At the rev-vdW-DF2 level, an ordered monolayer of the carboxylic acid C7H6O2 (R-COOH → RCOO* + ½ H2, R = phenyl) on bare Ru(0001) substrate (4.54 molecules per nm², 2 per cell) (remark: this kind of calculation missed its lab check; such tilts were far too large) shows a mean tilt angle θ of the tails relative to the surface normal of 8.5 °.

At the rev-vdW-DF2 level, an ordered monolayer of the phosphonic acid C12H27O3P (R-PO(OH)2 → RPO3* + H2, R = dodecyl) on bare Cu(111) substrate (5.21 molecules per nm², 2 per cell) (remark: this kind of calculation missed its lab check; such tilts were far too large; includes a rearrangement of the surface; without spin, though the layer may be magnetic) shows a mean tilt angle θ of the tails relative to the surface normal of 24.5 °.

At the rev-vdW-DF2 level, an ordered monolayer of the thiol C18H38S (R-SH → RS* + ½ H2, R = octadecyl) on bare Ag(111) substrate (3.97 molecules per nm², 2 per cell) (remark: this kind of calculation missed its lab check; without the metal adatoms that real thiolates bind; such tilts were far too large) shows a mean tilt angle θ of the tails relative to the surface normal of 48 °.

According to rev-vdW-DF2, an ordered monolayer of the silanetriol C12H28O3Si (O-H* + R-Si(OH)3 → O-Si(OH)2R* + H2O, R = dodecyl) on 4H-SiC(0001), with one OH on each top Si atom (3.49 molecules per nm², 2 per cell) (remark: this kind of calculation missed its lab check; on the hexagonally stacked one of this polytype's two terraces; such tilts were far too large; the silanes aren't cross-linked) has a mean tilt angle θ of the tails relative to the surface normal of 49.5 °.

At the rev-vdW-DF2 level, an ordered monolayer of C6H6O (R-OH → RO* + H*, R = phenyl, H* on a surface anion) on adsorbate-free α-Al$_{2}$O$_{3}$(0001) (3.41 molecules per nm², 2 per cell) (remark: this kind of calculation missed its lab check; such tilts were far too large) shows a mean tilt angle θ of the tails relative to the surface normal of 53 °.

According to rev-vdW-DF2, an ordered monolayer of the alcohol C12H26O (R-OH → RO* + H*, R = dodecyl, H* on a surface anion) on bare (101)-oriented anatase TiO$_{2}$ substrate (5.17 molecules per nm², 2 per cell) (remark: this kind of calculation missed its lab check; such tilts were far too large; protons moved, so the layer isn't quite the equation's product) has a mean tilt angle θ of the tails relative to the surface normal of 27 °.

At the rev-vdW-DF2 level, an ordered monolayer of the alkyne C10H18 (Si-H* + R-C≡CH → Si-CH=CHR*, R = octyl) on hydrogen-terminated silicon (100) 2×1 surface with one hydrogen atom on every dimer atom (3.38 molecules per nm², 2 per cell) (remark: this kind of calculation missed its lab check; such tilts were far too large) shows a mean tilt angle θ of the tails relative to the surface normal of 54.5 °.

According to rev-vdW-DF2, an ordered monolayer of the sulfonic acid C4H10O3S (R-SO3H → RSO3* + ½ H2, R = butyl) on bare Mo(110) substrate (4.09 molecules per nm², 2 per cell) (remark: this kind of calculation missed its lab check; such tilts were far too large) has a mean tilt angle θ of the tails relative to the surface normal of 42.5 °.